a single Hf adatom at a B step (with a triangular microfacet) of Pt(111) by transition-state theory on PBEsol (remark: the same calculation in r2SCAN+rVV10 missed its lab check on barriers; the adatom is metastable, as it's lower once it enters or rearranges the surface) -> rate per path of descending the step by a hop (25 °C) 0.24 s⁻¹, rate per path of descending the step by a hop (100 °C) 94 s⁻¹, rate per path of descending the step by a hop (250 °C) 83000 s⁻¹, rate per path of descending the step by a hop (400 °C) 3.6e+06 s⁻¹
Au adatom at a close-packed step edge on Au(100) by transition-state theory on RPBE with r²SCAN+rVV10's prefactor (remark: the same calculation in r2SCAN+rVV10 missed its lab check on barriers) -> rate per path of descending the step by a hop (25 °C) 5500 s⁻¹, rate per path of descending the step by a hop (100 °C) 290000 s⁻¹, rate per path of descending the step by a hop (250 °C) 2.7e+07 s⁻¹, rate per path of descending the step by a hop (400 °C) 3.4e+08 s⁻¹
a single Mg adatom at a close-packed step of Ag(100) by transition-state theory on PBEsol with r²SCAN+rVV10's prefactor (remark: the same calculation in r2SCAN+rVV10 missed its lab check on barriers) -> rate per path of descending the step by a hop (25 °C) 850 s⁻¹, rate per path of descending the step by a hop (100 °C) 82000 s⁻¹, rate per path of descending the step by a hop (250 °C) 1.5e+07 s⁻¹, rate per path of descending the step by a hop (400 °C) 2.7e+08 s⁻¹
single Au adatom at a close-packed step of Al(100) by transition-state theory on RPBE with r²SCAN+rVV10's prefactor (remark: the same calculation in r2SCAN+rVV10 missed its lab check on barriers) -> rate per path of descending the step by a hop (25 °C) 440 s⁻¹, rate per path of descending the step by a hop (100 °C) 41000 s⁻¹, rate per path of descending the step by a hop (250 °C) 7.3e+06 s⁻¹, rate per path of descending the step by a hop (400 °C) 1.3e+08 s⁻¹